crystal & theory & remark & reaction energy for dissociation at 0 K [eV] \\
\hline
the gas-phase dissociation ReOCl3⁺ → ReOCl2⁺ + Cl & ωB97M-V//ωB97X-D3(BJ) & not checked against measurements; a ground state's spin is unsure & 3.18 \\
breakup of free As(SH)$_{3}$⁺ into the SH⁺ fragment ion and its neutral partner As(SH)$_{2}$ & ωB97M-V//ωB97X-D3(BJ) & not checked against measurements & 4.06 \\